First-principles data

When Mo1 Rh1 Ta6 in Cmmm is calculated with HSE06, the min. optical phonon freq. at Γ (imag. as negative) is 108.9 cm-1.
We ran AM05 on Bi1 O8 Sr3 V1 in R3m and found that its mean atomic volume is 15.6 Å^3/atom.
When Mg1 O2 Zn1 in P3m1 ((1,1) superlattice) is calculated with PBEsol, the mean atomic volume is 11.9 Å^3/atom.
We ran PBEsol on I4 Li1 Na2 Tl1 in Cmmm (+1% (010) biaxial strain) and found that its static dielectric constant κ is 14.1.
We ran PBEsol on LaZn4In in Cmmm and found that its electrical resistivity at 300 K is 18.7 μΩ cm.
When TiZr3SSe7 in P3m1 is calculated with HISS+SOC, the calculated smallest valence-to-conduction band gap at the same k-point is 1.066 eV.
When Cu1 Ni3 Rh2 in Cmmm is calculated with PBEsol, the mean atomic volume is 11.7 Å^3/atom.
When In4Ga2P3As3 in P3m1 (at 3 GPa) is calculated with GW (G0W0@HSE06), the calculated VBM–CBM gap is 1.21 eV.